{"formula": "Pb4S3Se", "sg": "P21/m", "case": "(010) surface, 8.4 Å film", "xc": "r²SCAN", "electron affinity [eV]": 3.14}
{"formula": "trigonal AsMo", "sg": "No. 156", "case": "Si on the As site (SiAs), on 1 of 18 sublattice sites", "xc": "r²SCAN", "unit cell dimension a [Å]": 3.339, "lattice parameter c [Å]": 3.329, "average nearest-neighbor distance at the 6-coordinate dopant site [Å]": 2.525, "per-atom volume change ΔV/V0 [%]": -0.468}